Simulation summary

| formula | symmetry | system | functional | remark | surface energy per unit area [J/m^2] |
|---|---|---|---|---|---|
| cubic Li3Mn3Sn2 | No. 224 | (111) face | r²SCAN | - | 0.9 |
| Tl4CaTe3 | I4/mcm | (100) surface | r2SCAN+rVV10 | - | 0.4 |
| TlAgS | Pnma | (001) surface | r²SCAN | - | 0.2 |
| tetragonal scandium pyrosilicate | No. 96 | (102) face | r2SCAN+rVV10 | perhaps lowered by a distortion | 1.6 |